1. La$_3$Pd$_2$ZnIn$_3$ (space group P$\bar{6}$2m), (11$\bar{2}$1) face, top layer 2 Pd, then 2 La and, on the other side, top layer ZnIn, then La: r²SCAN surface energy averaged over both terminations 0.94 J/m^2, mean direction-averaged surface stress (tensile positive) 1.0 N/m
2. GdP$_5$ (space group P2$_1$/m), (10$\bar{1}$) face, top layer P, then GdP$_2$: r²SCAN P surface-atom displacement along the outward normal, referenced to the slab center 0.24 Å